First-principles data

At the HSE level, tetragonal Hf4MnFe3 (P4/mmm, #123) (under 2 GPa) shows an electronic density of states near the Fermi level (within about 0.2 eV) of 0.222 states/eV per atom, a spin polarisation in the vicinity of the Fermi level of -41.46 % and a maximum spin magnetic moment on a single atom of 1.121 μ_B.

At the r2SCAN+SOC level, Pb2RuTaO6 (P4/mmm) (+2% biaxial strain in the (110) plane) shows an electronic density of states near the Fermi level (within about 0.2 eV) of 0.211 states/eV per atom, a maximum spin magnetic moment on a single atom of 0.762 μ_B and a highest atom-resolved orbital moment m_L in absolute value of 0.010 μ_B.

According to HISS, Hg9Li (Pmmm) has an electronic density of states near the Fermi level (within about 0.2 eV) of 0.241 states/eV per atom.

According to optB88-vdW, tetragonal Au3Ni4Si (P4/mmm, #123) (under 9 GPa) (remark: doubtful: the average over energy may be far from the value at the Fermi level itself, and can even change the other way) has an electronic density of states near the Fermi level (within about 0.2 eV) of 0.814 states/eV per atom.

At the HSE level, trigonal Sn4GeSi3 (P3m1, #156) shows an electronic density of states near the Fermi level (within about 0.2 eV) of 0.145 states/eV per atom.

According to AM05, B11 TiAu (P4/nmm, #129) has an electronic density of states near the Fermi level (within about 0.2 eV) of 0.534 states/eV per atom and a mean Fermi velocity ⟨v_F⟩ of 4.180 10⁵ m/s.

At the GGA-PBEsol level, orthorhombic Cu2NiAl2B2 (Cmmm, #65) shows an electronic density of states near the Fermi level (within about 0.2 eV) of 0.315 states/eV per atom.

According to HSE, orthorhombic La2Mg6SiGe (Amm2, #38) has an electronic density of states near the Fermi level (within about 0.2 eV) of 0.365 states/eV per atom.